Within DFT-PBEsol, Zn3Mg2Ca (P4/mmm) is found to have a formation energy of -0.12 eV per atom.
Within DFT (LDA), NiRhSi4 (R-3m) is found to have a formation energy of -0.52 eV per atom.
Cu7Zn (Fm-3m) was studied in vdW-DF-cx, where its formation energy equals -0.04 eV per atom.
Within r²SCAN+D3(BJ)-ATM, ZnTi2La (P4/mmm) is found to have a formation energy of 0.10 eV per atom.
Within hybrid DFT (HSE06), InGa5ScP7 (R3m) is found to have a formation energy of -0.55 eV per atom.
Within DFT (LDA), GaInPt2 (P4/mmm) (remark: doubtful: it includes the strain energy of another functional's geometry) is found to have a formation energy of -0.46 eV per atom.
Ag2CaS4 (I41/a) was studied in WC, where its formation energy equals -0.57 eV per atom.
Tl2HfZrS4Cl2 (Pm) was studied in DFT (LDA), where its formation energy equals -1.44 eV per atom.